harmonic transition-state theory on RPBE//rev-vdW-DF2 predicts that the elementary step Mo(NH)Cl$_2$* + H* → Mo(NH)Cl* + HCl* on β-Mo$_2$N(001) with mixed Mo/N termination (remark: the saddle is only one stage's, and another may be higher; DFT didn't follow the whole path) has a log10 of the site-normalized forward rate constant in s⁻¹ at unit coverages, 200 °C of -13.3, a log10 of the site-normalized forward rate constant in s⁻¹ at unit coverages, 300 °C of -8.7, a log10 of the site-normalized forward rate constant in s⁻¹ at unit coverages, 400 °C of -5.5 and a log10(k$_{rev}$/s⁻¹) at 300 °C, per site at unit coverages of 3.3.
ωB97M-V//ωB97X-D3(BJ) predicts that the gas-phase ion-pair formation e⁻ + TiOBr → TiO⁺ + Br⁻ + e⁻ (remark: not checked against measurements) has a thermodynamic threshold (T = 0 K) of 7.55 eV.